Computed values

HSE06 on r2SCAN geometries gives an O atom (bonded to 1 Ga and 2 Zn; 3.18 Å from the defect) at an O vacancy holding one H (charge +1; as H on metal; the missing O was bonded to 2 Ga and 1 Zn; nearest metals Ga at 1.8 Å, Zn at 2.1 Å, Ga at 2.7 Å, Ga at 3.6 Å and Ga at 3.6 Å) in a-Ga-Zn-O (cation ratio Ga:Zn = 2:1) (remark: such values missed their lab check; a learned potential made the glass) a C_Q (e²qQ/h) of ¹⁷O of 6.02 MHz. r2SCAN with semicore states predicts that an O atom (bonded to 2 Ga and 1 Zn at 1.81 to 2.03 Å) in amorphous indium gallium zinc oxide with an atomic ratio of In:Ga:Zn = 3:2:1 (melt-quench model no. 8, without defects) (remark: such values missed their lab check; a learned potential made the glass) has a C_Q (e²qQ/h) of ¹⁷O of 5.25 MHz. HSE06 on r2SCAN geometries gives an O atom (bonded to 1 In and 3 Zn; 3.32 Å from the defect) at an O vacancy (charge +2; the missing O was bonded to 2 In and 2 Zn; nearest metals Zn at 1.8 Å, In at 2.3 Å, In at 2.3 Å, Zn at 2.8 Å and Ga at 3.3 Å) in amorphous In-Ga-Zn oxide (In:Ga:Zn = 1:1:2) (remark: such values missed their lab check; a learned potential made the glass) a C_Q (e²qQ/h) of ¹⁷O of 1.35 MHz. HSE06 on r2SCAN geometries predicts that an O atom (bonded to 1 In and 2 Ga; 2.35 Å from the defect) at an O vacancy (charge +2; the missing O was bonded to 1 In and 2 Ga; nearest metals Ga at 2.4 Å, In at 2.5 Å, Ga at 2.5 Å, Zn at 2.9 Å and Zn at 3.3 Å) in amorphous In-Ga-Zn oxide (In:Ga:Zn = 1:3:2) (remark: such values missed their lab check; a learned potential made the glass) has a C_Q (e²qQ/h) of ¹⁷O of 5.83 MHz. r2SCAN with semicore states predicts that an O atom (bonded to 1 Ga and 2 Zn at 1.81 to 2.13 Å) in a-Ga-Zn-O (cation ratio Ga:Zn = 5:1) (melt-quench model no. 5, without defects) (remark: such values missed their lab check; a learned potential made the glass) has a C_Q (e²qQ/h) of ¹⁷O of 4.86 MHz. DFT-r2SCAN predicts that an O atom (bonded to 3 Ga; 2.67 Å from the defect) at an O vacancy (charge +2; the missing O was bonded to 3 Ga; nearest metals Ga at 2.2 Å, Ga at 2.3 Å, Ga at 2.3 Å, Ga at 3.4 Å and In at 3.4 Å) in a-In-Ga-O (cation ratio In:Ga = 1:5) (remark: such values missed their lab check; a learned potential made the glass) has a C_Q (e²qQ/h) of ¹⁷O of 5.96 MHz and a quadrupole asymmetry parameter η of 0.58. HSE06 on r2SCAN geometries predicts that an O atom (bonded to 1 In and 3 Zn; to 2 In and 2 Zn without the defect; 3.73 Å from the defect) at an O vacancy holding one H (charge -1; as H on metal; the missing O was bonded to 3 In and 1 Zn; nearest metals In at 2.0 Å, In at 2.1 Å, Zn at 2.4 Å, Zn at 3.2 Å and Zn at 3.2 Å) in amorphous In-Ga-Zn oxide (In:Ga:Zn = 2:1:3) (remark: such values missed their lab check; a learned potential made the glass; it may ionize in a larger cell; metals trap two of the electrons, and in HSE06 such forms are almost never as stable as charge +1; includes a lasting rearrangement of the glass) has a C_Q (e²qQ/h) of ¹⁷O of -1.84 MHz. DFT-r2SCAN predicts that an O atom (bonded to 2 Ga and 2 Zn; 2.46 Å from the defect) at an O vacancy holding two H (charge 0; as two H on metals; the missing O was bonded to 3 Ga and 1 Zn; nearest metals Ga at 1.7 Å, Ga at 2.0 Å, Ga at 2.4 Å, Zn at 2.7 Å and Ga at 3.5 Å) in amorphous indium gallium zinc oxide with an atomic ratio of In:Ga:Zn = 1:4:1 (remark: such values missed their lab check; a learned potential made the glass) has a C_Q (e²qQ/h) of ¹⁷O of -3.08 MHz and a quadrupole asymmetry parameter η of 0.30. LAK on r2SCAN geometries predicts that an O atom (bonded to 1 In and 2 Ga at 1.82 to 2.14 Å) in a-In-Ga-O (cation ratio In:Ga = 1:2) (melt-quench model no. 6, without defects) (remark: such values missed their lab check; a learned potential made the glass) has a C_Q (e²qQ/h) of ¹⁷O of 3.96 MHz. DFT-r2SCAN gives an O atom (bonded to 2 Ga and 2 Zn; 2.65 Å from the defect) at interstitial H (charge +1; as a hydroxyl; nearest metals Ga at 2.4 Å, Zn at 2.6 Å, Zn at 2.6 Å, Ga at 2.6 Å and Zn at 2.7 Å) in amorphous Ga-Zn oxide (Ga:Zn = 1:1) (remark: such values missed their lab check; a learned potential made the glass; the sign means little, as η is near 1) a C_Q (e²qQ/h) of ¹⁷O of 3.19 MHz and a quadrupole asymmetry parameter η of 1. r2SCAN with semicore states gives an O atom (bonded to 4 In at 2.09 to 2.27 Å) (the higher in coupling of 2 such) in amorphous In2O3 (defect-free, quenched sample 7) (remark: such values missed their lab check; a learned potential made the glass) a C_Q (e²qQ/h) of ¹⁷O of 4.29 MHz. DFT-r2SCAN gives an O atom (bonded to 3 In; 2.75 Å from the defect) at interstitial H (charge -1; as a hydroxyl; nearest metals Ga at 2.5 Å, In at 2.6 Å, In at 2.7 Å, Ga at 2.8 Å and In at 3.5 Å) in a-In-Ga-O (cation ratio In:Ga = 2:1) (remark: such values missed their lab check; a learned potential made the glass; it may ionize in a larger cell; metals trap two of the electrons, and in HSE06 such forms are almost never as stable as charge +1) a C_Q (e²qQ/h) of ¹⁷O of 4.21 MHz and a quadrupole asymmetry parameter η of 0.39. DFT-r2SCAN predicts that an O atom (bonded to 2 In and 1 Ga; 2.43 Å from the defect) at an O vacancy with one H 2.4 Å away (charge -1; as H on metal; the missing O was bonded to 1 In and 2 Ga; the metals nearest to the vacant site are Ga at 1.3 Å, In at 1.9 Å, Ga at 2.2 Å, Ga at 3.6 Å and In at 3.6 Å) in a-In-Ga-O (cation ratio In:Ga = 1:1) (remark: such values missed their lab check; a learned potential made the glass; metals trap two of the electrons, and in HSE06 such forms are almost never as stable as charge +1) has a C_Q (e²qQ/h) of ¹⁷O of 5.99 MHz and a quadrupole asymmetry parameter η of 0.07. r2SCAN with semicore states predicts that an O atom (bonded to 4 Zn at 1.95 to 2.01 Å) in a-Ga-Zn-O (cation ratio Ga:Zn = 1:5) (melt-quench model no. 3, without defects) (remark: such values missed their lab check; a learned potential made the glass) has a C_Q (e²qQ/h) of ¹⁷O of -2.57 MHz. HSE06 on r2SCAN geometries predicts that an O atom (bonded to 2 In and 2 Zn; 3.63 Å from the defect) at an O vacancy holding one H (charge -1; as H on metal; the missing O was bonded to 2 In and 1 Ga; nearest metals Ga at 1.6 Å, In at 1.7 Å, In at 2.4 Å, Zn at 3.3 Å and Zn at 3.7 Å) in amorphous indium gallium zinc oxide with an atomic ratio of In:Ga:Zn = 5:1:6 (remark: such values missed their lab check; a learned potential made the glass; it may ionize in a larger cell; metals trap two of the electrons, and in HSE06 such forms are almost never as stable as charge +1) has a C_Q (e²qQ/h) of ¹⁷O of 4.51 MHz. r2SCAN with semicore states gives an O atom (bonded to 3 In and 1 Zn at 2.00 to 2.23 Å) in a-In-Zn-O (cation ratio In:Zn = 5:1) (melt-quench model no. 3, without defects) (remark: such values missed their lab check; a learned potential made the glass) a C_Q (e²qQ/h) of ¹⁷O of -3.01 MHz.